DFT results

We ran GAM on tetragonal Hf<sub>2</sub>ZrSiSe<sub>8</sub> (P-42m) and found that its atomic volume is 23.7 Å³/atom.

When MoAu4 (C2/m) is calculated with EAM (force field), the atomic volume is 17.2 Å³/atom.